Simulation summary

crystal	space group	case	theory	remark	highest optical phonon frequency at Γ [cm^-1]
InAlO3	R3m	-0.8% uniaxial strain along [0001]	SevenNet-l3i5+D3(BJ) (machine-learned potential)	without LO-TO splitting	653